Calculated properties

Q: What does PBEsol give for TiRu in Pm-3m (constrained to the ZrRu lattice)?
A: The λ is 0.179 and the mean free path of electrons at 300 K is 21.20 nm.

Q: What does r2SCAN give for fcc platinum (-2.4% uniaxial strain parallel to [110])?
A: The λ is 0.686 and the mean free path of electrons at 300 K is 5.353 nm.
Measurements on unstrained Pt (Fm-3m) find an electron–phonon coupling constant of 0.6 (empirical, from tunnelling, Tc and specific heat).

Q: What does PBEsol give for blue gold (AuIn2) (-2% uniaxial strain parallel to [110])?
A: The λ is 0.386 and the mean free path of electrons at 300 K is 15.73 nm.